Relaxed structures from a DFT study of these cases:
- a 2-atom Mg cluster on hydroxylated monoclinic HfO2(-111), with 2.3 terminal OH and 2.3 bridging OH per nm²
- a single Mg adatom on hydroxylated monoclinic HfO2(-111), with 2.3 terminal OH and 2.3 bridging OH per nm²
- a 3-atom Mg cluster on hydroxylated monoclinic HfO2(-111), with 2.3 terminal OH and 2.3 bridging OH per nm²
- a 4-atom Mg cluster on hydroxylated monoclinic HfO2(-111), with 2.3 terminal OH and 2.3 bridging OH per nm²
- a 5-atom Mg cluster on hydroxylated monoclinic HfO2(-111), with 2.3 terminal OH and 2.3 bridging OH per nm²
- a 6-atom Mg cluster on hydroxylated monoclinic HfO2(-111), with 2.3 terminal OH and 2.3 bridging OH per nm²

They can include metastable forms and reference structures, such as a clean host or a free molecule. Learned potentials proposed many of the starting structures, and made any amorphous part.

A slab (H12Hf36Mg2O78), relaxed in r2SCAN+rVV10 with the first 45 atoms held:
128
Lattice="11.8704 0 0 -4.9449 11.0328 0 0 0 29.8" pbc="T T F"
H 5.752 0.768 2.002
H 0.146 4.445 2.002
H 6.412 8.123 2.002
O 6.536 0.736 2.554
O 0.931 4.414 2.554
O 7.197 8.091 2.554
H 7.313 2.318 2.788
H 1.708 5.995 2.788
H -3.897 9.673 2.788
O 7.826 3.063 3.194
O 2.221 6.74 3.194
O -3.384 10.418 3.194
O 10.59 0.437 3.717
O 4.985 4.115 3.717
O -0.62 7.792 3.717
O 4.18 0.523 3.891
O -1.425 4.201 3.891
O 4.84 7.878 3.891
O 1.743 1.993 4.308
Hf 9.5 2.306 4.263
O 8.008 5.67 4.308
Hf 3.895 5.984 4.263
O 2.403 9.348 4.308
Hf -1.71 9.662 4.263
Hf 6.26 0.164 4.484
O 8.253 0.694 4.527
Hf 3.756 2.563 4.467
Hf 0.655 3.842 4.484
O 2.648 4.372 4.527
Hf -1.849 6.241 4.467
Hf 6.92 7.519 4.484
O -2.957 8.05 4.527
Hf 4.416 9.918 4.467
Hf 0.508 0.409 4.787
Hf 6.773 4.087 4.787
Hf 1.168 7.764 4.787
O 5.818 2.115 5.187
O 0.212 5.793 5.187
O 6.478 9.47 5.187
O -0.556 2.245 5.378
O 5.71 5.923 5.378
O 0.105 9.6 5.378
O 8.502 3.201 5.728
O 2.897 6.879 5.728
O -2.708 10.556 5.728
O 3.698 2.782 6.434
O -1.91 6.456 6.438
O 4.384 10.144 6.431
O 6.613 0.16 6.783
O 1.013 3.843 6.794
O 7.289 7.509 6.812
O 6.463 3.978 6.936
O 0.209 0.295 6.95
O 0.86 7.654 6.951
Hf 5.488 1.978 7.289
Hf -0.123 5.662 7.298
Hf 6.166 9.332 7.3
Hf -0.264 2.29 7.545
Hf 5.995 5.959 7.549
O 4.21 0.416 7.58
O -1.39 4.082 7.577
O 4.885 7.77 7.581
Hf 0.381 9.649 7.574
O 9.641 1.679 7.704
O 4.015 5.362 7.686
Hf 2.907 7.175 7.728
O -1.587 9.028 7.714
Hf 8.507 3.489 7.755
Hf -2.698 10.849 7.756
Hf 8.363 0.131 7.966
Hf 2.75 3.801 7.994
Hf -2.838 7.456 8.03
O 1.761 1.808 8.345
O 2.466 9.167 8.287
O 8.01 5.452 8.365
O 7.227 1.953 8.504
O 1.621 5.651 8.541
O -3.969 9.306 8.57
O 4.539 2.985 8.849
O -1.089 6.574 8.871
O 5.21 10.316 8.859
O -0.247 2.64 9.581
O 5.967 6.256 9.585
O 0.443 9.976 9.573
O 8.817 3.5 9.922
O 3.216 7.228 9.884
O -2.395 10.945 9.908
O 8.055 0.008 10.065
O 2.398 3.704 10.089
O -3.227 7.291 10.119
Hf 2.158 9.083 10.391
Hf 1.492 1.702 10.497
Hf 7.718 5.343 10.503
Hf 7.583 1.911 10.843
Hf 4.502 3.235 10.803
Hf 2.023 5.682 10.777
Hf -3.582 9.307 10.825
Hf 5.166 10.571 10.812
O 5.613 1.396 10.867
Hf -1.148 6.844 10.866
O 0.874 7.522 10.877
O 6.288 8.758 10.924
O 0.236 0.103 10.97
O 6.517 3.764 11.009
O 0.078 5.071 11.019
Hf -1.268 3.464 11.062
Hf 4.984 7.165 11.06
O -1.493 8.857 11.109
Hf -0.687 10.903 11.101
O 9.692 1.577 11.448
O 4.027 5.218 11.386
O 3.257 1.769 11.522
O 3.92 9.039 11.532
O 9.48 5.28 11.582
O 0.383 2.614 12.148
O 6.593 6.317 12.132
O 1.17 9.879 12.139
H 7.076 7.068 12.538
H 1.643 10.636 12.572
O 7.38 1.222 12.749
H 0.217 1.925 12.8
O 2.184 6.542 12.755
O -3.57 8.344 12.807
H -3.141 7.479 12.898
Mg 0.775 7.957 13.018
H 8.19 1.204 13.265
H 2.734 6.068 13.384
Mg -1.821 9.255 13.36

A slab (H12Hf36Mg2O78), relaxed in r2SCAN+rVV10 with the first 45 atoms held:
128
Lattice="11.8704 0 0 -4.9449 11.0328 0 0 0 29.8" pbc="T T F"
H 5.752 0.768 2.002
H 0.146 4.445 2.002
H 6.412 8.123 2.002
O 6.536 0.736 2.554
O 0.931 4.414 2.554
O 7.197 8.091 2.554
H 7.313 2.318 2.788
H 1.708 5.995 2.788
H -3.897 9.673 2.788
O 7.826 3.063 3.194
O 2.221 6.74 3.194
O -3.384 10.418 3.194
O 10.59 0.437 3.717
O 4.985 4.115 3.717
O -0.62 7.792 3.717
O 4.18 0.523 3.891
O -1.425 4.201 3.891
O 4.84 7.878 3.891
O 1.743 1.993 4.308
Hf 9.5 2.306 4.263
O 8.008 5.67 4.308
Hf 3.895 5.984 4.263
O 2.403 9.348 4.308
Hf -1.71 9.662 4.263
Hf 6.26 0.164 4.484
O 8.253 0.694 4.527
Hf 3.756 2.563 4.467
Hf 0.655 3.842 4.484
O 2.648 4.372 4.527
Hf -1.849 6.241 4.467
Hf 6.92 7.519 4.484
O -2.957 8.05 4.527
Hf 4.416 9.918 4.467
Hf 0.508 0.409 4.787
Hf 6.773 4.087 4.787
Hf 1.168 7.764 4.787
O 5.818 2.115 5.187
O 0.212 5.793 5.187
O 6.478 9.47 5.187
O -0.556 2.245 5.378
O 5.71 5.923 5.378
O 0.105 9.6 5.378
O 8.502 3.201 5.728
O 2.897 6.879 5.728
O -2.708 10.556 5.728
O 3.699 2.767 6.434
O -1.907 6.454 6.441
O 4.365 10.122 6.433
O 6.611 0.148 6.783
O 1.006 3.83 6.798
O 7.282 7.505 6.8
O 0.205 0.296 6.941
O 6.469 3.977 6.942
O 0.865 7.652 6.942
Hf 5.489 1.977 7.294
Hf -0.137 5.675 7.325
Hf 6.163 9.33 7.298
Hf -0.27 2.282 7.549
Hf 6.001 5.963 7.549
Hf 0.388 9.633 7.547
O 4.223 0.412 7.62
O -1.387 4.087 7.617
O 4.885 7.77 7.606
O 9.622 1.682 7.672
O 4.018 5.356 7.671
Hf 2.916 7.168 7.737
O -1.58 9.04 7.688
Hf 8.508 3.498 7.752
Hf -2.702 10.846 7.751
Hf 8.367 0.121 7.971
Hf 2.753 3.789 7.981
Hf -2.823 7.461 8.029
O 2.432 9.15 8.335
O 1.767 1.794 8.351
O 8.022 5.475 8.363
O 7.227 1.948 8.502
O 1.638 5.632 8.523
O -3.969 9.307 8.521
O 4.544 3.002 8.848
O 5.211 10.362 8.845
O -1.061 6.659 8.885
O -0.285 2.536 9.583
O 5.958 6.222 9.585
O 0.399 9.913 9.587
O 8.789 3.502 9.901
O 3.215 7.215 9.904
O -2.407 10.895 9.922
O 2.413 3.655 10.089
O -3.194 7.339 10.127
O 3.08 11.016 10.069
Hf 1.458 1.684 10.503
Hf 7.707 5.354 10.504
Hf 2.148 9.036 10.455
O 5.589 1.383 10.749
Hf 1.981 5.623 10.74
Hf 7.586 1.93 10.777
Hf 4.484 3.205 10.811
O 0.003 5.066 10.782
O 6.242 8.754 10.775
Hf -3.631 9.282 10.827
Hf 5.149 10.583 10.808
O 0.238 0.097 11.008
Hf -1.277 3.489 11.045
O 6.49 3.762 11.005
Hf -1.149 6.897 10.963
O 0.919 7.465 10.964
Hf -0.63 10.83 11.027
Hf 4.999 7.156 11.065
O 9.649 1.57 11.398
O 4.015 5.241 11.406
O -1.545 8.97 11.404
O 9.477 5.284 11.525
O 3.252 1.67 11.579
O 3.906 9.042 11.564
O 0.411 2.694 12.106
O 6.663 6.377 12.103
O 1.115 10.085 12.179
H 1.615 10.939 12.431
H 0.926 3.397 12.546
H 7.19 7.113 12.518
O 7.288 1.292 12.706
O 7.987 8.646 12.734
O 1.728 5.167 12.812
H 2.599 5.122 13.225
H 8.069 1.233 13.264
H -3.095 8.546 13.278
Mg 0.3 6.357 13.69
Mg 1.726 8.972 13.919

A slab (H12Hf36Mg2O78), relaxed in PBEsol with the first 45 atoms held:
128
Lattice="11.8704 0 0 -4.9449 11.0328 0 0 0 29.8" pbc="T T F"
H 5.752 0.768 2.002
H 0.146 4.445 2.002
H 6.412 8.123 2.002
O 6.536 0.736 2.554
O 0.931 4.414 2.554
O 7.197 8.091 2.554
H 7.313 2.318 2.788
H 1.708 5.995 2.788
H -3.897 9.673 2.788
O 7.826 3.063 3.194
O 2.221 6.74 3.194
O -3.384 10.418 3.194
O 10.59 0.437 3.717
O 4.985 4.115 3.717
O -0.62 7.792 3.717
O 4.18 0.523 3.891
O -1.425 4.201 3.891
O 4.84 7.878 3.891
O 1.743 1.993 4.308
Hf 9.5 2.306 4.263
O 8.008 5.67 4.308
Hf 3.895 5.984 4.263
O 2.403 9.348 4.308
Hf -1.71 9.662 4.263
Hf 6.26 0.164 4.484
O 8.253 0.694 4.527
Hf 3.756 2.563 4.467
Hf 0.655 3.842 4.484
O 2.648 4.372 4.527
Hf -1.849 6.241 4.467
Hf 6.92 7.519 4.484
O -2.957 8.05 4.527
Hf 4.416 9.918 4.467
Hf 0.508 0.409 4.787
Hf 6.773 4.087 4.787
Hf 1.168 7.764 4.787
O 5.818 2.115 5.187
O 0.212 5.793 5.187
O 6.478 9.47 5.187
O -0.556 2.245 5.378
O 5.71 5.923 5.378
O 0.105 9.6 5.378
O 8.502 3.201 5.728
O 2.897 6.879 5.728
O -2.708 10.556 5.728
O 3.698 2.785 6.435
O -1.894 6.471 6.437
O 4.377 10.138 6.425
O 6.608 0.167 6.779
O 1.017 3.842 6.796
O 7.283 7.511 6.809
O 0.213 0.3 6.94
O 6.47 3.979 6.942
O 0.861 7.652 6.948
Hf 5.488 1.981 7.282
Hf -0.117 5.659 7.294
Hf 6.156 9.324 7.286
Hf -0.263 2.293 7.54
O 4.209 0.415 7.58
O -1.39 4.087 7.562
Hf 5.997 5.965 7.588
O 4.881 7.767 7.592
Hf 0.385 9.649 7.563
O 9.641 1.688 7.698
O 4.014 5.361 7.693
Hf 2.908 7.171 7.735
O -1.584 9.03 7.723
Hf -2.698 10.847 7.748
Hf 8.504 3.499 7.75
Hf 8.365 0.14 7.954
Hf 2.753 3.807 8.004
Hf -2.841 7.453 8.015
O 1.762 1.797 8.348
O 8.045 5.475 8.341
O 2.451 9.171 8.277
O 7.225 1.957 8.505
O 1.623 5.645 8.542
O -3.977 9.309 8.537
O 4.535 2.977 8.849
O 5.207 10.325 8.836
O -1.081 6.577 8.883
O -0.247 2.664 9.571
O 5.987 6.229 9.61
O 0.413 9.955 9.577
O 8.806 3.507 9.907
O 3.204 7.239 9.9
O -2.381 10.912 9.938
O 8.047 0.011 10.035
O 2.39 3.683 10.099
O -3.203 7.329 10.117
Hf 2.165 9.084 10.379
Hf 1.489 1.704 10.477
Hf 7.704 5.339 10.486
O 5.62 1.394 10.848
Hf 7.601 1.919 10.809
Hf 4.495 3.226 10.802
Hf 2.051 5.689 10.782
Hf -3.616 9.318 10.753
Hf 5.156 10.594 10.786
O 0.229 0.131 10.863
Hf -1.15 6.843 10.868
O 0.858 7.54 10.901
O 6.29 8.794 10.942
Hf -1.26 3.478 11.058
O 6.524 3.745 11.058
O 0.087 5.098 11.067
Hf 4.974 7.232 11.138
Hf -0.62 10.901 11.103
O 4.031 5.186 11.34
O -1.565 8.896 11.304
O 9.678 1.59 11.418
O -2.357 5.271 11.541
O 3.911 9.082 11.516
O 3.251 1.723 11.554
O 0.379 2.589 12.133
O 6.74 6.346 12.082
O 1.204 9.917 12.12
H 1.713 10.724 12.514
O 7.384 1.127 12.701
H 0.898 3.141 12.742
O 2.206 6.468 12.76
O -3.616 9.134 12.842
H 6.557 5.866 12.905
Mg 0.903 7.966 13.02
H 8.225 1.072 13.186
H 3.063 6.288 13.206
H 7.401 8.948 13.267
Mg -1.727 8.956 13.399

A slab (H12Hf36Mg2O78), relaxed in rev-vdW-DF2 with the first 45 atoms held:
128
Lattice="11.8704 0 0 -4.9449 11.0328 0 0 0 29.8" pbc="T T F"
H 5.752 0.768 2.002
H 0.146 4.445 2.002
H 6.412 8.123 2.002
O 6.536 0.736 2.554
O 0.931 4.414 2.554
O 7.197 8.091 2.554
H 7.313 2.318 2.788
H 1.708 5.995 2.788
H -3.897 9.673 2.788
O 7.826 3.063 3.194
O 2.221 6.74 3.194
O -3.384 10.418 3.194
O 10.59 0.437 3.717
O 4.985 4.115 3.717
O -0.62 7.792 3.717
O 4.18 0.523 3.891
O -1.425 4.201 3.891
O 4.84 7.878 3.891
O 1.743 1.993 4.308
Hf 9.5 2.306 4.263
O 8.008 5.67 4.308
Hf 3.895 5.984 4.263
O 2.403 9.348 4.308
Hf -1.71 9.662 4.263
Hf 6.26 0.164 4.484
O 8.253 0.694 4.527
Hf 3.756 2.563 4.467
Hf 0.655 3.842 4.484
O 2.648 4.372 4.527
Hf -1.849 6.241 4.467
Hf 6.92 7.519 4.484
O -2.957 8.05 4.527
Hf 4.416 9.918 4.467
Hf 0.508 0.409 4.787
Hf 6.773 4.087 4.787
Hf 1.168 7.764 4.787
O 5.818 2.115 5.187
O 0.212 5.793 5.187
O 6.478 9.47 5.187
O -0.556 2.245 5.378
O 5.71 5.923 5.378
O 0.105 9.6 5.378
O 8.502 3.201 5.728
O 2.897 6.879 5.728
O -2.708 10.556 5.728
O 3.692 2.777 6.449
O 4.37 10.134 6.441
O -1.9 6.465 6.452
O 6.611 0.16 6.795
O 1.02 3.839 6.811
O 7.285 7.508 6.826
O 0.208 0.294 6.959
O 6.465 3.975 6.961
O 0.858 7.647 6.967
Hf 5.489 1.981 7.304
Hf -0.118 5.659 7.316
Hf 6.154 9.327 7.309
O 4.209 0.411 7.613
Hf -0.264 2.288 7.566
O -1.391 4.084 7.59
Hf 5.995 5.959 7.617
O 4.879 7.764 7.622
Hf 0.384 9.642 7.592
O 9.638 1.677 7.711
O 4.011 5.351 7.706
O -1.588 9.02 7.734
Hf 8.501 3.49 7.77
Hf 2.905 7.162 7.755
Hf -2.7 10.839 7.767
Hf 8.361 0.129 7.99
Hf 2.751 3.792 8.033
Hf -2.845 7.441 8.044
O 2.452 9.162 8.317
O 1.763 1.788 8.38
O 8.045 5.468 8.374
O 7.221 1.949 8.537
O 1.617 5.637 8.58
O -3.984 9.302 8.576
O 4.54 2.97 8.89
O -1.075 6.574 8.926
O 5.207 10.319 8.882
O -0.257 2.641 9.614
O 0.4 9.925 9.623
O 5.977 6.211 9.656
O 8.808 3.495 9.947
O 3.204 7.223 9.943
O -2.38 10.899 9.976
O 8.037 0 10.093
O 2.388 3.67 10.143
O -3.207 7.316 10.163
Hf 2.16 9.067 10.432
Hf 1.485 1.692 10.527
Hf 7.703 5.327 10.536
Hf 2.047 5.671 10.839
Hf -3.622 9.302 10.813
Hf 5.149 10.578 10.847
O 0.226 0.117 10.922
O 5.618 1.369 10.89
Hf 7.599 1.908 10.887
Hf 4.494 3.21 10.858
Hf -1.153 6.832 10.925
O 0.857 7.524 10.979
O 6.284 8.769 10.984
Hf -1.265 3.462 11.119
O 6.521 3.735 11.117
O 0.082 5.078 11.107
Hf 4.968 7.209 11.211
Hf -0.631 10.882 11.167
O 4.03 5.168 11.411
O -1.572 8.882 11.388
O 9.678 1.573 11.483
O 3.242 1.708 11.629
O 9.505 5.256 11.618
O 3.899 9.064 11.596
O 0.382 2.574 12.203
O 6.752 6.338 12.154
O 1.193 9.886 12.2
H 1.686 10.665 12.619
O 7.37 1.189 12.806
H 0.896 3.098 12.839
O 2.197 6.441 12.843
O -3.626 9.146 12.919
H 6.61 5.868 12.99
Mg 0.892 7.941 13.129
H 8.188 1.158 13.328
H 3.011 6.21 13.334
H 7.39 9.014 13.36
Mg -1.739 8.948 13.512

A slab (H12Hf36Mg3O78), relaxed in r2SCAN+rVV10 with the first 45 atoms held:
129
Lattice="11.8704 0 0 -4.9449 11.0328 0 0 0 29.8" pbc="T T F"
H 5.752 0.768 2.002
H 0.146 4.445 2.002
H 6.412 8.123 2.002
O 6.536 0.736 2.554
O 0.931 4.414 2.554
O 7.197 8.091 2.554
H 7.313 2.318 2.788
H 1.708 5.995 2.788
H -3.897 9.673 2.788
O 7.826 3.063 3.194
O 2.221 6.74 3.194
O -3.384 10.418 3.194
O 10.59 0.437 3.717
O 4.985 4.115 3.717
O -0.62 7.792 3.717
O 4.18 0.523 3.891
O -1.425 4.201 3.891
O 4.84 7.878 3.891
O 1.743 1.993 4.308
Hf 9.5 2.306 4.263
O 8.008 5.67 4.308
Hf 3.895 5.984 4.263
O 2.403 9.348 4.308
Hf -1.71 9.662 4.263
Hf 6.26 0.164 4.484
O 8.253 0.694 4.527
Hf 3.756 2.563 4.467
Hf 0.655 3.842 4.484
O 2.648 4.372 4.527
Hf -1.849 6.241 4.467
Hf 6.92 7.519 4.484
O -2.957 8.05 4.527
Hf 4.416 9.918 4.467
Hf 0.508 0.409 4.787
Hf 6.773 4.087 4.787
Hf 1.168 7.764 4.787
O 5.818 2.115 5.187
O 0.212 5.793 5.187
O 6.478 9.47 5.187
O -0.556 2.245 5.378
O 5.71 5.923 5.378
O 0.105 9.6 5.378
O 8.502 3.201 5.728
O 2.897 6.879 5.728
O -2.708 10.556 5.728
O 3.71 2.77 6.432
O -1.908 6.441 6.434
O 4.355 10.125 6.436
O 6.623 0.158 6.804
O 1 3.826 6.794
O 7.272 7.507 6.793
O 6.476 3.971 6.946
O 0.861 7.653 6.938
O 0.207 0.301 6.95
Hf 5.499 1.978 7.291
Hf -0.115 5.656 7.293
Hf 6.14 9.347 7.31
Hf 5.995 5.958 7.545
Hf 0.389 9.639 7.544
O 4.226 0.416 7.602
Hf -0.277 2.281 7.6
O -1.382 4.091 7.623
O 4.883 7.762 7.606
O 9.616 1.682 7.697
O 4.019 5.353 7.679
Hf 2.908 7.169 7.744
O -1.59 9.037 7.675
Hf -2.697 10.856 7.74
Hf 8.525 3.499 7.753
Hf 8.388 0.091 8.017
Hf 2.753 3.791 7.974
Hf -2.852 7.47 7.979
O 1.784 1.804 8.34
O 2.412 9.143 8.349
O 8.034 5.476 8.351
O 7.241 1.955 8.543
O 1.622 5.628 8.501
O -3.974 9.313 8.519
O 4.551 2.98 8.849
O -1.062 6.677 8.847
O 5.194 10.312 8.865
O -0.276 2.532 9.625
O 5.994 6.23 9.577
O 0.363 9.916 9.58
O 3.193 7.18 9.891
O -2.402 10.88 9.903
O 8.803 3.559 9.954
O 2.435 3.678 10.07
O -3.191 7.356 10.081
O 3.047 10.985 10.121
Hf 1.461 1.69 10.475
Hf 7.737 5.372 10.502
Hf 2.116 9.025 10.484
Hf 7.586 1.953 10.734
O 5.612 1.403 10.835
Hf 4.484 3.226 10.802
O -0.007 5.103 10.818
Hf 1.984 5.62 10.776
Hf -1.113 6.912 10.807
O 6.274 8.734 10.815
Hf -3.615 9.307 10.75
Hf 5.114 10.517 10.924
O 0.257 0.095 11.017
O 6.499 3.779 10.988
Hf 4.989 7.138 11.042
O 0.898 7.459 10.984
Hf -0.615 10.84 11.052
Hf -1.296 3.553 11.167
O 9.624 1.53 11.296
O 4.059 5.253 11.403
O -1.586 8.935 11.422
O 3.276 1.669 11.53
O 3.876 8.931 11.54
O -2.358 5.417 11.554
O 0.603 2.785 12.101
O 6.669 6.364 12.123
O 1.059 10.033 12.113
H 1.108 3.631 12.352
H 7.175 7.048 12.593
H 1.622 10.687 12.562
O 1.755 5.024 12.726
O 7.536 1.524 12.826
O -3.877 9.015 12.851
H 2.566 4.959 13.238
H -3.015 8.933 13.275
Mg 9.481 1.564 13.367
H 6.805 1.847 13.358
Mg 6.799 10.468 13.623
Mg 0.403 2.236 14.132

A slab (H12Hf36Mg3O78, net moment 2 μB), relaxed in r2SCAN+rVV10 with the first 45 atoms held:
129
Lattice="11.8704 0 0 -4.9449 11.0328 0 0 0 29.8" pbc="T T F"
H 5.752 0.768 2.002
H 0.146 4.445 2.002
H 6.412 8.123 2.002
O 6.536 0.736 2.554
O 0.931 4.414 2.554
O 7.197 8.091 2.554
H 7.313 2.318 2.788
H 1.708 5.995 2.788
H -3.897 9.673 2.788
O 7.826 3.063 3.194
O 2.221 6.74 3.194
O -3.384 10.418 3.194
O 10.59 0.437 3.717
O 4.985 4.115 3.717
O -0.62 7.792 3.717
O 4.18 0.523 3.891
O -1.425 4.201 3.891
O 4.84 7.878 3.891
O 1.743 1.993 4.308
Hf 9.5 2.306 4.263
O 8.008 5.67 4.308
Hf 3.895 5.984 4.263
O 2.403 9.348 4.308
Hf -1.71 9.662 4.263
Hf 6.26 0.164 4.484
O 8.253 0.694 4.527
Hf 3.756 2.563 4.467
Hf 0.655 3.842 4.484
O 2.648 4.372 4.527
Hf -1.849 6.241 4.467
Hf 6.92 7.519 4.484
O -2.957 8.05 4.527
Hf 4.416 9.918 4.467
Hf 0.508 0.409 4.787
Hf 6.773 4.087 4.787
Hf 1.168 7.764 4.787
O 5.818 2.115 5.187
O 0.212 5.793 5.187
O 6.478 9.47 5.187
O -0.556 2.245 5.378
O 5.71 5.923 5.378
O 0.105 9.6 5.378
O 8.502 3.201 5.728
O 2.897 6.879 5.728
O -2.708 10.556 5.728
O 3.699 2.786 6.433
O -1.905 6.462 6.443
O 4.382 10.146 6.425
O 6.613 0.157 6.78
O 1.013 3.849 6.793
O 7.292 7.509 6.813
O 6.468 3.982 6.938
O 0.203 0.298 6.952
O 0.858 7.648 6.951
Hf 5.488 1.978 7.289
Hf -0.123 5.666 7.303
Hf 6.165 9.331 7.296
Hf -0.262 2.294 7.548
Hf 5.996 5.962 7.548
O 4.218 0.413 7.566
O -1.391 4.085 7.577
O 4.883 7.766 7.562
Hf 0.377 9.644 7.574
O 9.644 1.679 7.718
O 4.02 5.358 7.692
Hf 2.912 7.17 7.729
O -1.588 9.028 7.717
Hf 8.509 3.493 7.757
Hf -2.699 10.86 7.753
Hf 8.359 0.127 7.954
Hf 2.751 3.795 7.997
Hf -2.837 7.462 8.036
O 1.759 1.817 8.338
O 2.458 9.16 8.283
O 8.018 5.461 8.369
O 7.225 1.954 8.502
O 1.627 5.641 8.55
O -3.969 9.314 8.558
O 5.17 10.28 8.844
O 4.538 2.982 8.85
O -1.079 6.585 8.89
O -0.224 2.669 9.583
O 5.983 6.287 9.585
O 0.42 9.928 9.588
O 8.813 3.501 9.918
O 3.229 7.221 9.886
O -2.336 10.976 9.866
O 8.032 0 10.057
O 2.424 3.683 10.108
O -3.204 7.328 10.137
Hf 2.164 9.066 10.388
Hf 1.492 1.696 10.507
Hf 7.731 5.357 10.501
O 0.186 0.127 10.771
O 5.582 1.389 10.836
Hf 7.575 1.914 10.821
Hf 4.511 3.237 10.809
Hf 2.036 5.673 10.779
Hf -3.598 9.381 10.804
Hf 5.135 10.581 10.79
Hf -1.15 6.84 10.893
O 0.883 7.511 10.9
O 6.283 8.79 10.947
O 6.515 3.771 10.992
O 0.084 5.083 11.024
Hf -1.265 3.463 11.06
Hf 5.007 7.173 11.074
Hf -0.662 10.86 11.131
O -1.536 8.874 11.274
O 9.67 1.575 11.419
O 4.063 5.217 11.381
O 3.915 9.029 11.537
O 9.498 5.271 11.564
O 3.259 1.804 11.696
O 0.381 2.618 12.127
O 6.666 6.348 12.123
O 1.197 9.85 12.143
H 7.246 7.038 12.519
H 1.653 10.615 12.577
O 7.355 1.244 12.732
O 2.243 6.506 12.756
O -3.68 8.583 12.84
H 0.369 2.099 12.949
Mg 0.854 7.908 13.038
H 8.161 1.236 13.256
H 2.795 6.009 13.365
Mg -1.774 8.96 13.375
H 7.511 8.999 13.38
Mg 2.814 0.934 13.564

A slab (H12Hf36Mg3O78), relaxed in r2SCAN+rVV10 with the first 45 atoms held:
129
Lattice="11.8704 0 0 -4.9449 11.0328 0 0 0 29.8" pbc="T T F"
H 5.752 0.768 2.002
H 0.146 4.445 2.002
H 6.412 8.123 2.002
O 6.536 0.736 2.554
O 0.931 4.414 2.554
O 7.197 8.091 2.554
H 7.313 2.318 2.788
H 1.708 5.995 2.788
H -3.897 9.673 2.788
O 7.826 3.063 3.194
O 2.221 6.74 3.194
O -3.384 10.418 3.194
O 10.59 0.437 3.717
O 4.985 4.115 3.717
O -0.62 7.792 3.717
O 4.18 0.523 3.891
O -1.425 4.201 3.891
O 4.84 7.878 3.891
O 1.743 1.993 4.308
Hf 9.5 2.306 4.263
O 8.008 5.67 4.308
Hf 3.895 5.984 4.263
O 2.403 9.348 4.308
Hf -1.71 9.662 4.263
Hf 6.26 0.164 4.484
O 8.253 0.694 4.527
Hf 3.756 2.563 4.467
Hf 0.655 3.842 4.484
O 2.648 4.372 4.527
Hf -1.849 6.241 4.467
Hf 6.92 7.519 4.484
O -2.957 8.05 4.527
Hf 4.416 9.918 4.467
Hf 0.508 0.409 4.787
Hf 6.773 4.087 4.787
Hf 1.168 7.764 4.787
O 5.818 2.115 5.187
O 0.212 5.793 5.187
O 6.478 9.47 5.187
O -0.556 2.245 5.378
O 5.71 5.923 5.378
O 0.105 9.6 5.378
O 8.502 3.201 5.728
O 2.897 6.879 5.728
O -2.708 10.556 5.728
O 3.712 2.783 6.428
O -1.901 6.455 6.434
O 4.353 10.114 6.43
O 6.616 0.15 6.796
O 1.006 3.837 6.787
O 7.28 7.517 6.801
O 0.198 0.295 6.949
O 0.858 7.652 6.936
O 6.473 3.976 6.951
Hf 5.492 1.982 7.288
Hf -0.109 5.659 7.292
Hf 6.15 9.332 7.295
Hf 0.384 9.631 7.545
O 4.223 0.411 7.598
Hf -0.279 2.289 7.583
O -1.386 4.09 7.593
Hf 6.004 5.967 7.586
O 4.883 7.758 7.605
O 9.619 1.671 7.704
Hf 8.522 3.503 7.745
O 4.034 5.36 7.702
O -1.594 9.037 7.679
Hf -2.7 10.848 7.729
Hf 2.913 7.165 7.763
Hf 8.367 0.092 7.984
Hf 2.754 3.812 7.969
Hf -2.85 7.468 7.996
O 1.795 1.806 8.291
O 8.059 5.48 8.333
O 2.403 9.135 8.351
O 7.233 1.956 8.529
O 1.631 5.637 8.511
O -3.987 9.327 8.548
O 4.538 2.974 8.84
O 5.176 10.275 8.841
O -1.053 6.664 8.852
O -0.254 2.569 9.6
O 6.041 6.263 9.615
O 0.348 9.888 9.591
O 8.82 3.546 9.93
O -2.402 10.895 9.894
O 3.209 7.22 9.963
O 2.417 3.66 10.063
O -3.187 7.378 10.087
O 3.032 10.986 10.077
Hf 1.503 1.719 10.398
Hf 7.748 5.359 10.493
Hf 2.1 9.016 10.489
Hf 7.577 1.944 10.716
O 5.605 1.369 10.819
Hf 4.486 3.216 10.793
Hf -1.1 6.897 10.81
Hf -3.599 9.341 10.776
Hf 5.097 10.568 10.824
O 0.195 0.171 10.895
O 0.022 5.059 10.87
Hf 1.998 5.592 10.859
O 6.502 3.737 10.954
O 0.905 7.443 11.019
O 6.308 8.775 11
Hf -1.317 3.55 11.144
Hf -0.628 10.823 11.063
Hf 4.991 7.147 11.163
O 9.624 1.514 11.267
O 4.086 5.205 11.348
O -1.576 8.887 11.405
O 3.27 1.666 11.546
O -2.337 5.409 11.523
O 3.864 9.048 11.608
O 6.765 6.283 12.072
O 1.045 10.032 12.13
O 0.528 2.486 12.159
H 1.612 10.724 12.522
H 0.992 3.225 12.621
O 7.482 1.401 12.804
O 1.799 4.933 12.76
O -3.438 10.186 12.76
Mg 0.081 0.53 12.996
H 6.819 6.156 13.02
H 6.734 1.755 13.293
H 2.581 5.026 13.315
Mg 9.369 1.84 13.393
H -2.887 9.703 13.38
Mg 4.749 8.957 13.623
